Simulation summary

Compound & Space group & Case & Theory & Remark & Result \\
\hline
Ca$_{2}$InBi$_{5}$ & I4/mmm & neutral Ca on the In site (CaIn), 32-atom cell, from the pure elements & LDA & doubtful: it includes the strain energy of another functional's geometry & defect formation energy -1.40 eV \\
ZrPd$_{2}$Sb & P6$_{3}$/mmc & (10$\bar{1}$0) slab, 11.5 Å film & PBEsol & - & surface energy 1.74 J m-2 \\
BaVNiP$_{2}$ & I$\bar{4}$m2 & (100) slab, 5.8 Å film & HSE06 & - & net magnetic moment μ 0.36 μB/atom \\
UCu2Si2 & P4/nmm & neutral Cu-on-U antisite, 30-atom cell, from the pure elements & PBEsol & - & defect formation energy 2.48 eV \\
lanthanum oxide bromide (LaOBr) & - & slab cut parallel to the (101) plane, about 14 Å thick & MGGAC & - & calculated smallest direct gap 4.247 eV \\
Fe5Ge3 & P63/mcm & Al substituting for Ge, 1 in 12 & PBEsol & - & average DOS within approximately ±0.4 eV of the Fermi level 0.931 states/eV per atom; spin polarization near E$_{F}$ -56.74 %; total spin moment m$_{s}$ of the cell 35.06 μB; largest local magnetic moment (spin contribution) 2.321 μB \\
Hf$_{3}$Zr$_{4}$N$_{7}$ & R3 & N-site Cl (ClN) (site 2 of 3), 1 in 14 & r2SCAN & - & average DOS within approximately ±0.4 eV of the Fermi level 0.333 states/eV per atom \\
Mg$_{4}$Zr$_{5}$ & I4/mmm & (100) slab, 9.4 Å film & PBEsol & - & average DOS within approximately ±0.2 eV of the Fermi level 1.204 states/eV per atom \\